Computed values

Compound, Space group, System, Theory, Remark, Result
LiCoF₄, "P2₁/c, no. 14", "(0 1 0) face, 4.8 Å film", DFT (r2SCAN), not the ground state, ionisation energy 8.26 eV
Ga₄Al₂As₅N, "Pm, no. 6", "tin replacing gallium (site 2 of 4), 1 in 8", DFT (r2SCAN), -, substitutional energy 1.33 eV
Zn₄Se₂TeS, "I4̄2m, no. 121", "(1 0 0) face, 8.5 Å film", DFT-PBEsol, -, ionisation energy 4.66 eV
Na₃AlGeSe, "Ima2, no. 46", "(0 1 0) face, 13.8 Å film", PBEsol+D3(BJ), -, electron affinity χ 1.61 eV